At the r2SCAN meta-GGA level, Cu₄Ga₄Hf₃ in Immm shows an abs. cross section per particle volume (small sphere in water, 400–700 nm) of 15 μm²/μm³ and an abs. cross section per particle volume (small sphere in water, 700–1350 nm) of 5.3 μm²/μm³. At the r2SCAN meta-GGA level, Sr2Al2Si3 in C2/m shows a ρλ product along the least favorable axis of 73.2 ×10⁻¹⁶ Ω m². According to r2SCAN+rVV10, MgTe₄Y₂ in C2/m has a ΔE_hull of 14 meV/atom, a cohesive energy Ec of 4.41 eV atom⁻¹, a mass per unit volume of 5.28 g/cm^3 and an E_form (SOC) of -1.474 eV atom⁻¹. According to r2SCAN meta-GGA, VIr8 in I4/mmm has a volume of 14.0 Å³ per atom.